Task: estimate the LDA result for the (11-20) PbSiC2 surface (P3m1) (slab thickness = 3.4 Å).
Answer: ionization potential (IP) 5.07 eV

Q: What does PBE+D4 give for the (11-20) ordered In0.5Ga0.5N surface (P3m1) (slab thickness = 6.7 Å)?
A: The ionization potential (IP) is 5.44 eV.